Calculations on Fe11Al5O24 (P1, triclinic) with DFT (r2SCAN) yield an atomic volume of 10.2 Å3/atom.
Calculations on NbPdP8 (C2, monoclinic) with DFT (r2SCAN) yield an atomic volume of 17.6 Å3/atom.
Calculations on wurtz-kesterite Ag2ZnSiS4 with DFT (r2SCAN) yield an atomic volume of 20.8 Å3/atom.
Calculations on LiRhZr2S6 (R-3) with DFT (r2SCAN) yield an atomic volume of 20.7 Å3/atom.